Calculated properties

Calculations on the Li-Fe-Ir compound LiFeIr$_{2}$ (space group #225) with r2SCAN meta-GGA yield a volume per atom of 12.6 A^3/atom.